[r2SCAN+rVV10] bare (001) surface of C54-TiSi2, Ga atom (in C4H10Ga; bonded to 2 C, and to 2 Si and 2 Ti of the surface) of reacted GaEt3 (split into C4H10Ga (on Si and Ti) and C2H5 (on Si and Ti)), 0.64 nm⁻² coverage (remark: the thin slab distorts; the surface is metastable, as it has a lower form; other products may be lower): r(Ga-C) = 2.02 Å, minimum Ga–Si bond distance to the substrate = 2.42 Å, longest Ga–Si bond length to the surface = 2.44 Å, minimum Ga–Ti bond distance to the substrate = 2.77 Å, longest Ga–Ti bond length to the surface = 2.89 Å, z coordinate relative to the highest non-hydrogen atom of the slab without adsorbate = 1.6 Å
[r2SCAN+rVV10] gaseous triethylgallium (GaEt3), Ga atom (bonded to 3 C), isolated molecule: r(Ga-C) = 1.97 Å